We ran RPBE//r2SCAN+rVV10 on the etch step (*O)3Si(OH) + HF(g) → (*O)3SiF + H2O(g) (HF replacing OH) on a-SiO2 with 4.1 OH/nm² (at a site where one Si atom starts bonded to O at 1.59, O at 1.61, O at 1.64, O at 1.65 Å, 1.45 nm² cell) (remark: not checked against measurements; one patch of a glass that a learned potential made; one site of one small amorphous model; the surface is metastable, as it has a lower form) and found that its adsorption energy before reaction (negative if bound) is -0.43 eV, its reaction energy (from the separated reactants to the separated products) is -0.15 eV, its reaction energy (from the separated reactants to the separated products, at the best site found) is -0.33 eV, its reaction energy (from the separated reactants to the adsorbed products, before desorption) is -0.44 eV and its desorption energy of the gaseous product is 0.29 eV. We ran rev-vdW-DF2//r2SCAN+rVV10 on the reaction O-H* + GaMe3 → O-GaMe2* + CH4 (first ligand exchange) on hydroxylated β-Ga2O3 substrate, (010) face, OH site density 5.8 nm^-2 (terminal) and 5.8 nm^-2 (bridging) (1.37 nm² cell) (remark: not checked against measurements) and found that its adsorption energy before reaction (negative if bound) is -0.87 eV, its reaction energy (from the separated reactants to the separated products) is -1.78 eV, its reaction energy (from the separated reactants to the adsorbed products, before desorption) is -1.94 eV and its desorption energy of the gaseous product is 0.16 eV. When the reaction Mg(C5H5)2(g) + NH2* → NH(MgC5H5)* + C5H6(g) (exchange with a surface group; the two bonds swap partners) at a surface Ga atom on otherwise H-covered GaN(0001) (H on three top atoms in four, a neighbouring Ga bears H, 1.05 nm² cell) is calculated with rev-vdW-DF2//r2SCAN+rVV10 (remark: not checked against measurements; the surface rearranged as it relaxed), the adsorption energy before reaction (negative if bound) is -1.19 eV, the reaction energy (from the separated reactants to the separated products) is 0.16 eV, the reaction energy (from the separated reactants to the adsorbed products, before desorption) is -0.28 eV and the desorption energy of the gaseous product is 0.44 eV. We ran RPBE//r2SCAN+rVV10 on the reaction SiH4(g) + H* → SiH3* + H2(g) (exchange with a surface group; the molecule's Si atom gives one of its own H atoms to the leaving group, and takes the surface's) at a surface Ge atom on H-covered Ge(110) (1.36 nm² cell) (remark: not checked against measurements) and found that its adsorption energy before reaction (negative if bound) is 0.07 eV, its reaction energy (from the separated reactants to the separated products) is 0.05 eV, its reaction energy (from the separated reactants to the adsorbed products, before desorption) is 0.07 eV and its desorption energy of the gaseous product is -0.02 eV. When the reaction OH* + MeSO3H → O3SMe* + H2O (surface group's replacement) on hydroxylated monoclinic HfO2(-111), with 2.3 terminal OH and 2.3 bridging OH per nm² (1.31 nm² cell) is calculated with HSE06-D3(BJ)//r2SCAN+rVV10 (remark: not checked against measurements; a more strongly bound state lies off this path), the adsorption energy before reaction (negative if bound) is -0.99 eV. When the reaction GeH4(g) → GeH3* + H* (dissociative adsorption) at the two atoms of one dimer (bare Si and bare Si) on otherwise Br-covered Si(001)-2×1 (2.36 nm² cell) is calculated with RPBE//r2SCAN+rVV10 (remark: not checked against measurements), the adsorption energy before reaction (negative if bound) is 0.02 eV and the reaction energy (from the separated reactants to the product) is -1.63 eV. We ran rev-vdW-DF2//r2SCAN+rVV10 on the reaction Hf(NMe2)4 → Hf(NMe2)3* + NMe2* (dissociative adsorption) on monolayer h-BN (1.35 nm² cell) (remark: not checked against measurements) and found that its adsorption energy before reaction (negative if bound) is -0.61 eV and its reaction energy (from the separated reactants to the product, at the best site found) is 0.78 eV. When the reaction SiCl2(g) → SiCl2* (addition to dangling bonds; the Si atom bridges the two sites) at an atom of a step's edge and the lower terrace's nearest (bare Si and bare C) on stepped 4H-SiC(000-1) surface with bilayer steps, H-terminated except at the reaction site (2.62 nm² cell) is calculated with r2SCAN+rVV10 (remark: not checked against measurements; one of the step's bonds has already formed), the adsorption energy before reaction (negative if bound) is -1.79 eV. When the reaction SiH2Cl2(g) → SiHCl2* + H* (dissociative adsorption) at the two atoms of one dimer (bare Si and bare Si) on clean Si(001)-2×1 with a single Sb atom immediately beneath the site (2.36 nm² cell) is calculated with HSE06-D3(BJ)//r2SCAN+rVV10 (remark: not checked against measurements; its electronic state is in doubt), the adsorption energy before reaction (negative if bound) is -0.57 eV and the reaction energy (from the separated reactants to the product) is -2.33 eV. We ran HSE06-D3(BJ)//r2SCAN+rVV10 with a ωB97M-V cluster correction on the etch step (*N)2(*NH)SiCl + HCl(g) → (*N)2SiCl2···*NH2 (HCl adding across the Si-N back bond (to *NH)) on β-phase Si3N4 (0001) surface functionalized with chlorine at 6.0 atoms/nm² and NH at 6.0 groups/nm² (1.50 nm² cell) (remark: not checked against measurements) and found that its adsorption energy before reaction (negative if bound) is -0.16 eV and its reaction energy (from the separated reactants to the product) is 1.80 eV. We ran r2SCAN+rVV10 on the reaction MoO2Cl2 → MoO2Cl* + Cl* (dissociative adsorption) on bare rutile SnO2(110) (1.29 nm² cell) (remark: not checked against measurements; sensitive to the slab's thickness) and found that its adsorption energy before reaction (negative if bound) is -2.04 eV, its reaction energy (from the separated reactants to the product) is -2.43 eV and its reaction energy (from the separated reactants to the product, at the best site found) is -3.40 eV. When the reaction SiHCl3(g) → SiHCl2* + Cl* (dissociative adsorption) at the two atoms of one dimer (bare Si and bare Si) on Si0.75Ge0.25(001)-(2×1):H, with the reaction site excluded from the H coverage (2.41 nm² cell) is calculated with r2SCAN+rVV10 (remark: not checked against measurements; one random arrangement of the alloy), the adsorption energy before reaction (negative if bound) is -0.35 eV and the reaction energy (from the separated reactants to the product) is -2.44 eV.